At the DFT-HSE06 level, Mg3HgS4 in P-43m shows a calculated bandgap of 2.88 eV.